DFT results

lead zirconate titanate 50/50 (Pb2ZrTiO6) (space group #160), Mo_Ti center / r²SCAN with HSE06 band edges (remark: a further charge may be stable) / upper limit of the stable charge-state range: 2 e / q_min (lowest stable charge state): -1 e